Simulation summary

formula  case  theory  remark  outward kinetic energy left to the InF3 once it has escaped (estimated after a recoil of 12.94 eV) [eV]  outward kinetic energy left to the InF3 once it has escaped (estimated after a recoil of 14.28 eV) [eV]
fluorinated bixbyite In₂O₃(111) with 3.4 bridging F per nm²  recoil ejection of InF from the surface, kick away from the surface along its normal, on InF as a whole incl. bridging ligands, 3 In-O, 2 In-F and 2 F-In anchoring bonds, In 1.50 Å below the topmost atom, 1.78 nm² cell, 0 K  r²SCAN molecular dynamics  not checked against measurements  0.09  2.22